Simulation summary

## WIr2 in Cmcm
DFT-r2SCAN results
a-axis plasma frequency: 7.07 eV
b-axis plasma frequency: 3.91 eV
plasma frequency ωp along c: 5.32 eV